DFT results

[r²SCAN] Ti substitution for Si at the (113) TB of C54 TiSi2, most stable site, one antisite atom per 0.72 nm², with a the shortest axis and c the longest: minimum Ti-Si distance from the antisite atom = 2.62 angstrom, nearest-neighbour Ti-Ti distance of the antisite atom = 2.80 angstrom, QTAIM charge of the Ti antisite atom = 1.15 e, Ti antisite Hirshfeld magnetic moment = 0.00 Bohr magnetons, Voronoi polyhedron volume, Ti antisite = 15.6 Å3